Calculated properties

With transition-state theory on HSE06-D3(BJ)//r2SCAN+rVV10, we obtain for the reaction O-H* + B2H6 → O-BH2* + BH3* + H2 (with further changes of bonds) on amorphous SiO2 with 4.1 OH per nm² (1.45 nm² cell, gas at 10 Pa) (remark: r2SCAN+rVV10 missed its lab check on sticking probabilities; one patch of a glass that a learned potential made; other bonds change too; the slab has a lower form) a common logarithm of the net per-site reaction rate in s⁻¹ at 150 °C, competition from other reactions ignored of -5.8, a common logarithm of the net per-site reaction rate in s⁻¹ at 250 °C, competition from other reactions ignored of -4.5, a common logarithm of the net per-site reaction rate in s⁻¹ at 350 °C, competition from other reactions ignored of -3.6 and a common logarithm of the net per-site reaction rate in s⁻¹ at 450 °C, competition from other reactions ignored of -3.0.